With r2SCAN, we obtain for NaNbO3 (Pna21) a mean Bader basin volume (Na) of 8.1 Å³, a mean Bader basin volume (Nb) of 9.0 Å³ and a mean Bader basin volume (O) of 14.0 Å³.

Calculations on Sr₂Rh₂Ga₃ (No. 12) with r2SCAN yield a mean Bader basin volume (Sr) of 19.9 Å³, a mean Bader basin volume (Rh) of 24.3 Å³ and a mean Bader basin volume (Ga) of 20.3 Å³.

Calculations on K2Mg(CO3)2·4H2O (P21/c) with r2SCAN+rVV10 yield a mean Bader basin volume (K) of 19.2 Å³, a mean Bader basin volume (Mg) of 4.6 Å³, a mean Bader basin volume (H) of 1.6 Å³, a mean Bader basin volume (C) of 3.4 Å³ and a mean Bader basin volume (O) of 16.6 Å³.

With r2SCAN, we obtain for Ba2Ag3In4Ge (P-4m2) a mean Bader basin volume (Ba) of 28.4 Å³, a mean Bader basin volume (Ag) of 26.3 Å³, a mean Bader basin volume (In) of 26.3 Å³ and a mean Bader basin volume (Ge) of 27.0 Å³.

With r2SCAN, we obtain for SrNi₂Si₂ (No. 70) a mean Bader basin volume (Sr) of 17.8 Å³, a mean Bader basin volume (Ni) of 16.0 Å³ and a mean Bader basin volume (Si) of 18.3 Å³.

Calculations on RhPd₂In₆ (No. 164) with r2SCAN yield a mean Bader basin volume (Rh) of 22.1 Å³, a mean Bader basin volume (Pd) of 22.1 Å³ and a mean Bader basin volume (In) of 21.2 Å³.

With r2SCAN, we obtain for Ti₂NbAuN (No. 123) a mean Bader basin volume (Ti) of 10.3 Å³, a mean Bader basin volume (Nb) of 14.3 Å³, a mean Bader basin volume (Au) of 26.6 Å³ and a mean Bader basin volume (N) of 10.7 Å³.

With r2SCAN, we obtain for BaSc₂S₃ (No. 164) a mean Bader basin volume (Ba) of 26.0 Å³, a mean Bader basin volume (Sc) of 11.0 Å³ and a mean Bader basin volume (S) of 27.0 Å³.

With r2SCAN, we obtain for Ba₂RhN₂ (No. 139) a mean Bader basin volume (Ba) of 26.1 Å³, a mean Bader basin volume (Rh) of 24.7 Å³ and a mean Bader basin volume (N) of 17.5 Å³.

With r2SCAN, we obtain for La₂RuIr₃P₄ (No. 115) a mean Bader basin volume (La) of 19.1 Å³, a mean Bader basin volume (Ru) of 16.7 Å³, a mean Bader basin volume (Ir) of 18.9 Å³ and a mean Bader basin volume (P) of 14.6 Å³.

Calculations on AgRhO3 (R-3) with r2SCAN yield a mean Bader basin volume (Ag) of 16.1 Å³, a mean Bader basin volume (Rh) of 10.6 Å³ and a mean Bader basin volume (O) of 11.4 Å³.

Calculations on Ce₂Pt₄BeSi₃ (No. 115) with r2SCAN yield a mean Bader basin volume (Ce) of 19.1 Å³, a mean Bader basin volume (Pt) of 24.3 Å³, a mean Bader basin volume (Be) of 3.2 Å³ and a mean Bader basin volume (Si) of 11.9 Å³.

With r2SCAN+rVV10, we obtain for CsGdCdTe₃ (No. 63) a mean Bader basin volume (Cs) of 39.4 Å³, a mean Bader basin volume (Gd) of 18.9 Å³, a mean Bader basin volume (Cd) of 22.3 Å³ and a mean Bader basin volume (Te) of 47.7 Å³.

Calculations on Sc5ZrPt6 (Immm) with r2SCAN yield a mean Bader basin volume (Sc) of 10.2 Å³, a mean Bader basin volume (Zr) of 12.6 Å³ and a mean Bader basin volume (Pt) of 25.3 Å³.

Calculations on Rb₃Pr₂PmO₆ (No. 12) with r2SCAN yield a mean Bader basin volume (Rb) of 24.6 Å³, a mean Bader basin volume (Pr) of 18.1 Å³, a mean Bader basin volume (Pm) of 16.8 Å³ and a mean Bader basin volume (O) of 17.0 Å³.

With r2SCAN, we obtain for Y₅RuAu₄ (No. 123) a mean Bader basin volume (Y) of 15.3 Å³, a mean Bader basin volume (Ru) of 27.3 Å³ and a mean Bader basin volume (Au) of 29.8 Å³.

Calculations on Hg₂TeSe (No. 122) with r2SCAN+rVV10 yield a mean Bader basin volume (Hg) of 28.6 Å³, a mean Bader basin volume (Te) of 38.7 Å³ and a mean Bader basin volume (Se) of 31.1 Å³.

Calculations on Nb₂CS MAX phase (No. 194) with r2SCAN yield a mean Bader basin volume (Nb) of 12.2 Å³, a mean Bader basin volume (C) of 11.6 Å³ and a mean Bader basin volume (S) of 19.2 Å³.

With r2SCAN+rVV10, we obtain for C₆H₂₄I₂N₄O₂ (No. 14) a mean Bader basin volume (C) of 7.8 Å³, a mean Bader basin volume (H) of 4.7 Å³, a mean Bader basin volume (O) of 20.0 Å³, a mean Bader basin volume (N) of 12.6 Å³ and a mean Bader basin volume (I) of 52.8 Å³.

With r2SCAN, we obtain for PbBi₆O₁₂ (No. 148) a mean Bader basin volume (Pb) of 14.1 Å³, a mean Bader basin volume (Bi) of 17.7 Å³ and a mean Bader basin volume (O) of 14.4 Å³.

Calculations on Ca₄FeN₄ (No. 73) with r2SCAN yield a mean Bader basin volume (Ca) of 12.5 Å³, a mean Bader basin volume (Fe) of 12.2 Å³ and a mean Bader basin volume (N) of 17.4 Å³.

With r2SCAN, we obtain for La₅Au₂C₂ (No. 55) a mean Bader basin volume (La) of 26.2 Å³, a mean Bader basin volume (Au) of 37.4 Å³ and a mean Bader basin volume (C) of 15.7 Å³.

With r2SCAN, we obtain for Tb5S7 (C2/m) a mean Bader basin volume (Tb) of 16.3 Å³ and a mean Bader basin volume (S) of 27.9 Å³.

With r2SCAN+rVV10, we obtain for Fr₂KYI₆ (No. 225) a mean Bader basin volume (Fr) of 51.9 Å³, a mean Bader basin volume (K) of 19.9 Å³, a mean Bader basin volume (Y) of 15.5 Å³ and a mean Bader basin volume (I) of 57.5 Å³.

Calculations on Ca2BiNbO6 (Cmc21) with r2SCAN yield a mean Bader basin volume (Ca) of 12.2 Å³, a mean Bader basin volume (Bi) of 20.4 Å³, a mean Bader basin volume (Nb) of 11.8 Å³ and a mean Bader basin volume (O) of 16.2 Å³.

With r2SCAN, we obtain for Sr₅In₂As (No. 140) a mean Bader basin volume (Sr) of 25.0 Å³, a mean Bader basin volume (In) of 50.7 Å³ and a mean Bader basin volume (As) of 55.7 Å³.

Calculations on Ca₄Pd₃Ag₂ (No. 12) with r2SCAN yield a mean Bader basin volume (Ca) of 14.6 Å³, a mean Bader basin volume (Pd) of 30.0 Å³ and a mean Bader basin volume (Ag) of 28.6 Å³.

Calculations on Bi₂CuF₁₂ (No. 2) with r2SCAN+U+rVV10 yield a mean Bader basin volume (Bi) of 11.8 Å³, a mean Bader basin volume (Cu) of 8.6 Å³ and a mean Bader basin volume (F) of 13.9 Å³.

With r2SCAN, we obtain for TbNiSn (No. 62) a mean Bader basin volume (Tb) of 17.6 Å³, a mean Bader basin volume (Ni) of 18.2 Å³ and a mean Bader basin volume (Sn) of 25.1 Å³.

Calculations on Ca3PtIn5 (P-62m) with r2SCAN yield a mean Bader basin volume (Ca) of 14.8 Å³, a mean Bader basin volume (Pt) of 28.1 Å³ and a mean Bader basin volume (In) of 30.8 Å³.

Calculations on Ba₃Si₂As₄ (No. 15) with r2SCAN+rVV10 yield a mean Bader basin volume (Ba) of 27.8 Å³, a mean Bader basin volume (Si) of 16.3 Å³ and a mean Bader basin volume (As) of 35.1 Å³.

With r2SCAN, we obtain for CsK3As2O5 (Cm) a mean Bader basin volume (Cs) of 34.9 Å³, a mean Bader basin volume (K) of 20.3 Å³, a mean Bader basin volume (As) of 21.6 Å³ and a mean Bader basin volume (O) of 17.6 Å³.